DFT results

crystal & symmetry & system & theory & result \\
\hline
orthorhombic Ba2Au2Zn & Immm & at the lattice parameters of Ba2Rh2Zn & DFT (PBEsol) & electron-phonon coupling constant λ 0.486; electrons' mean free path at 300 K 5.295 nm \\
PtAu2In & P4/mmm & - & DFT (LDA) & density of states within about 0.2 eV of the Fermi level 0.488 states/eV per atom; mean Fermi velocity 6.334 10⁵ m/s \\